First-principles data

Within r2SCAN, K5HBr4 (space group R-3m) is found to have an electron effective mass m* of 0.42 m0.
Within r2SCAN, C14H8Se2 (space group P21/c) (lattice parameters set to C14H8S2 values) is found to have an electron effective mass m* of 1.93 m0.